CdLiNaSiSe<sub>4</sub> (Pc)
functional: HSE
computed minimum direct energy gap: 2.66 eV
computed energy gap including spin-orbit interaction: 2.65 eV

pyrochlore Pd<sub>2</sub>Dy<sub>2</sub>O<sub>7</sub>
functional: HSE
remark: 4f levels left out
computed minimum direct energy gap: 2.94 eV

WLuO<sub>4</sub>Cl (P4/nmm)
functional: r²SCAN
computed minimum direct energy gap: 4.75 eV

ZrThO<sub>4</sub> (P2/c)
functional: HSEsol
computed minimum direct energy gap: 6.11 eV
theoretical density: 8.12 g/cc
E<sub>compound</sub> − E<sub>competing</sub> phases: 48 meV/atom

LiBaMg2MnO4(PO4)2 (P-3)
functional: HSE
computed minimum direct energy gap: 2.34 eV
computed energy gap including spin-orbit interaction: 2.08 eV

Nb<sub>2</sub>O<sub>5</sub> (niobia) (P2<sub>1</sub>/c)
functional: HSE
computed minimum direct energy gap: 3.29 eV
computed energy gap including spin-orbit interaction: 3.28 eV
experimental value: Nb2O5 (orthorhombic, Pbam): band gap = 3.5 eV; Nb2O5 (phase not stated): band gap = 3.49 eV (approximate)

Ti<sub>2</sub>TaNb<sub>2</sub>O<sub>19</sub>P<sub>3</sub> (P2/c)
functional: HSE
computed minimum direct energy gap: 4.11 eV

Mg<sub>3</sub>La<sub>2</sub>Li<sub>9</sub>As<sub>7</sub> (P-6)
functional: r2SCAN+rVV10
computed minimum direct energy gap: 0.88 eV

PtCOI2 (C2/c)
functional: HSE
computed minimum direct energy gap: 2.62 eV
computed energy gap including spin-orbit interaction: 2.42 eV

BiGeTaO<sub>6</sub> (P312)
functional: r²SCAN
computed minimum direct energy gap: 2.76 eV

La6Ac2O10NF (Pm)
functional: HSE
computed minimum direct energy gap: 3.94 eV
computed energy gap including spin-orbit interaction: 3.82 eV

cerium bismuth thorium oxide (Ce8BiTh3O24) (P3m1, #156)
functional: HSE
computed minimum direct energy gap: 1.73 eV

BeZnPb<sub>4</sub>Si<sub>4</sub>O<sub>14</sub> (P-4)
functional: HSE
computed minimum direct energy gap: 4.35 eV

GaCa<sub>2</sub>PN<sub>4</sub> (I-4)
functional: HSE
computed minimum direct energy gap: 5.33 eV
computed energy gap including spin-orbit interaction: 5.03 eV
theoretical density: 3.96 g/cc
E<sub>compound</sub> − E<sub>competing</sub> phases: 84 meV/atom

Al<sub>2</sub>Cd<sub>2</sub>O<sub>5</sub> (Cc)
functional: HSE
computed minimum direct energy gap: 2.87 eV
computed energy gap including spin-orbit interaction: 2.84 eV

ZnBeTe2 (I-42d)
functional: HSE
computed minimum direct energy gap: 2.85 eV
computed energy gap including spin-orbit interaction: 2.46 eV
theoretical density: 5.38 g/cc
E<sub>compound</sub> − E<sub>competing</sub> phases: 11 meV/atom